First-principles data

r2SCAN+rVV10 gives hafnium-doped wurtzite GaN (12.5% of the cation sites) with 4.17% compensating cation vacancies (relaxed lattice parameters and positions (zero stress), one Ga₄₀Hf₆N₄₈ SQS, no configurational averaging) an average Born dynamical charge of Ga transverse to the c axis of 2.68 e, a mean c-axis Born effective charge of Ga of 2.80 e, an average Born dynamical charge of Hf transverse to the c axis of 3.57 e, a mean c-axis Born effective charge of Hf of 4.24 e, an average Born dynamical charge of N transverse to the c axis of -2.68 e and a mean c-axis Born effective charge of N of -2.87 e.

r2SCAN + Boltzmann transport with electron-phonon scattering gives C15 ZrW₂ (remark: this method missed its lab check) an electron-phonon resistivity ρe-ph at T = 295 K of 11.2 μΩ cm and an electron mean free path λ at 295 K, from the ρλ product and the phonon-limited resistivity of 14.0 nm.

RPBE//rev-vdW-DF2 gives the elementary step CH₃CHC* + * → CH₂CHC* + H* on Rh(211) (remark: not checked against measurements) a reaction energy with each species adsorbed separately of -0.21 eV.

BEEF-vdW on rescaled rev-vdW-DF2 geometries gives the Si-terminated IrSi(011) surface with one Si atom at 1.5 Å depth replaced by In (lattice constants ordered b < a < c) (remark: the same calculation in rev-vdW-DF2 missed its lab check on pure metals; metastable, as the impurity lies lower away from the site) a ΔE_sub (In from InH₃(g) − 3/2 H₂(g), Si to Si(s)) of 0.30 eV.

r2SCAN+rVV10 gives wurtzite AlN with Be on 25% of the cation sites and Hf on 25% of the cation sites (stress-free, one quasi-random Al24Be12Hf12N48 cell) an average Bader charge of Al of 2.50 e, an average Bader charge of Be of 1.73 e, an average Bader charge of Hf of 2.34 e and an average Bader charge of N of -2.27 e.

HSE06 predicts that a silicon–oxygen divacancy (V(Si)–V(O)) in sinoite (disilicon dinitride oxide) (charge -3, spin 1/2, about C1 symmetry, nucleus: O with 2 Si at 1.63 Å, 3.75 Å from the atom with the most spin) has a Fermi contact hyperfine coupling a_iso of ¹⁷O of -4.45 MHz, an anisotropic ¹⁷O hyperfine coupling constant b (A∥ = a + 2b) of -0.34 MHz, a ¹⁷O quadrupole coupling constant of -5.49 MHz, an EFG asymmetry parameter η of 0.07, a spin density integrated over the atom's Voronoi cell of 0.003 electrons and a local p-channel spin population (PAW-sphere projection) of 0.001 electrons.

rev-vdW-DF2 gives the band of the Ru-C stretch of CH2 bonded to C and three Ru (mixed with the skeletal bend at Ru bonded to C and 9 Ru; one mode per cell) at the reacting site before the step Et* + H* → C2H6 (earlier: C2H6 dissociates at a bond to H) on clean (0001) surface of ruthenium (1.0 nm² per periodic cell) (remark: such values missed their lab check in r2SCAN+rVV10) a harmonic frequency ω of 366 cm-1.

r2SCAN gives polar orthorhombic (Pca21) Hf₀.₅Zr₀.₅O₂ with Gd on 6.25% of the cation sites and compensating vacancies on 1.56% of the O sites (biaxially strained (-3%) (111) film, single Hf₁₅Zr₁₅Gd₂O₆₃ SQS, coherent polarization reversal, O-crossing path through Pbcm (cation planes traversed)) (remark: the same calculation in r2SCAN+rVV10 missed its lab check; real films switch at far lower fields) an intrinsic coercive field from max. dE/dP along the path, forward switching of 14.0 MV/cm and a homogeneous-switching coercive field from the path's steepest slope, backward of 14.3 MV/cm.

PBEsol on HSE06 geometries gives a La-for-Al substitution (La(Al)) in corundum (aluminium oxide) (charge +1, spin 1/2, about C1 symmetry, nucleus: Al with 6 O at 1.84 to 1.98 Å, 1.88 Å from the atom with the most spin) an e²qQ/h of ²⁷Al of 1.59 MHz and a spin density integrated over the atom's Voronoi cell of -0.003 electrons.

r2SCAN + one-dimensional multiphonon theory with HSE06 coupling gives F on O's site next to a vacancy of O in monoclinic HfO2 in P21/c (on the O site with 4 Hf neighbours at a mean 2.20 Å and the O site with 3 Hf neighbours at a mean 2.08 Å, net spin 0 μB at charge -1 and 1 μB at charge -2) (remark: a lower electronic state was found; one charge would lose its carrier to a band; such values missed their lab check badly, and real capture can be far faster) an electron capture cross section by direct multiphonon emission at 300 K for the defect in charge state -1 of 8.4e-20 cm².

r2SCAN+rVV10//rev-vdW-DF2 gives Al(C2H5)2Cp adsorbed on Al/Ir-terminated IrAl(110) (remark: the same calculation in rev-vdW-DF2 missed its lab check on binding energies) an adsorption free energy in the harmonic approximation at 200 °C and 10 Pa of -2.19 eV, an adsorption free energy in the harmonic approximation at 300 °C and 10 Pa of -1.84 eV and an adsorption free energy in the harmonic approximation at 400 °C and 10 Pa of -1.49 eV.

r2SCAN predicts that the 6 Zn atoms in a-InGaZnO (In:Ga:Zn = 10:1:1) (undefected host, quenched structure no. 2) (remark: such values missed their lab check; a learned potential made the glass) has an average magnitude of the ⁶⁷Zn quadrupole coupling constant C_Q over all Zn atoms of 23.4 MHz and an average absolute nuclear quadrupole coupling constant (C_Q) of ⁶⁷Zn for the 4 sites with 4-fold oxygen coordination of 23.6 MHz.